TiSn3O8 (space group Immm), -1% biaxial strain in the (001) plane by hybrid DFT (HSE06) → computed lowest direct band-gap energy E_dir 4.011 eV, orientationally averaged effective hole mass (harmonic average) 1.492 mₑ, E_strain 4.695 meV/atom, avg. in-plane stress (+ = tension) -6.096 GPa
SrHOI (space group C2/m), on the lattice of SrHOBr by hybrid DFT (HSE06) → computed lowest direct band-gap energy E_dir 5.432 eV
CH3N3O2Se (space group P-1, No. 2) by DFT (r2SCAN) → computed lowest direct band-gap energy E_dir 3.946 eV
CaBSbO5 (space group P3121, No. 152) by hybrid DFT (HSE06) → computed lowest direct band-gap energy E_dir 3.184 eV
Li2Ga2Se3Te (space group C2, No. 5), at the lattice parameters of Li2Ga2S3Te by RS-DDH → computed lowest direct band-gap energy E_dir 3.149 eV
SOCl2 (space group P21/c, No. 14), P = 4 GPa by HSE03 → computed lowest direct band-gap energy E_dir 4.708 eV
MgC2 (space group P42/mnm, No. 136), (100) plane strained biaxially by +1.5% by hybrid DFT (HSE06) → computed lowest direct band-gap energy E_dir 4.013 eV, E_strain 1.272 meV/atom, avg. in-plane stress (+ = tension) 1.128 GPa
InF3 (space group R-3c, No. 167), (0001) plane strained biaxially by -1% by PBEsol+D3(BJ) → computed lowest direct band-gap energy E_dir 4.148 eV; vs measured: unstrained InF3 (R-3c): band gap 8.2 eV
K2BaSnI6 (space group R3, No. 146), P = 1 GPa by hybrid DFT (HSE06) → computed lowest direct band-gap energy E_dir 3.656 eV
RbPbRhF6 (space group F-43m, No. 216), P = 2 GPa by hybrid DFT (HSE06) → computed lowest direct band-gap energy E_dir 4.187 eV
BeZnSeTe (space group Pmm2), -2% biaxial strain in the (010) plane by DFT (PBEsol) → computed lowest direct band-gap energy E_dir 1.168 eV
Cs2TlCl5 (space group I4mm, No. 107) by DFT (PBEsol) → computed lowest direct band-gap energy E_dir 2.402 eV
BAl6P2As5 (space group Imm2, No. 44) by hybrid DFT (HSE06) → computed lowest direct band-gap energy E_dir 1.451 eV
Cu4ZrSnS6 (space group Cm, No. 8) by revM11 → computed lowest direct band-gap energy E_dir 5.836 eV
Mg2Ge2NSb3 (space group C2) by hybrid DFT (HSE06) → computed lowest direct band-gap energy E_dir 0.790 eV
CdZn4S3Se2 (space group I-4m2, No. 119) by DFT (r2SCAN) → computed lowest direct band-gap energy E_dir 1.878 eV
15R-ZnS (space group R3m, No. 160), +2.25% shear deformation between [1-100] and [11-20] by M05 → computed lowest direct band-gap energy E_dir 4.318 eV; vs measured: unstrained ZnS (β, F-43m): band gap 3.6 eV (0 K)
La6O6SeS2 (space group P-31m, No. 162) by hybrid DFT (HSE06) → computed lowest direct band-gap energy E_dir 3.984 eV
PbMg2Zn2SeTe4 (space group Cm) by GLLB-SC → computed lowest direct band-gap energy E_dir 2.244 eV
Bi2GeO5 (space group Cmc21, No. 36), uniaxial strain ε = -2.4% along [010] by GAM → computed lowest direct band-gap energy E_dir 2.860 eV; vs measured: Bi2GeO5 (orthorhombic, Cmc21): optical gap 3.35 eV (powder, nanostructure, from absorption edge near 370 nm, nanosheet microflowers, UV-vis diffuse reflectance)
C4H6Cl10Ge4 (space group P-1, No. 2), at the lattice parameters of C4H6Cl10Si4 by DD-RSH-CAM → computed lowest direct band-gap energy E_dir 7.256 eV
In2SeS (space group P-3m1, No. 164) by rSCAN → computed lowest direct band-gap energy E_dir 1.011 eV
ScAuP2Se6 (space group P-31c) by r²SCAN+D3(BJ) → computed lowest direct band-gap energy E_dir 1.340 eV
AlPb2TaO6 (space group I4/m, No. 87), at the lattice parameters of ScPb2TaO6 by hybrid DFT (HSE06) → computed lowest direct band-gap energy E_dir 3.746 eV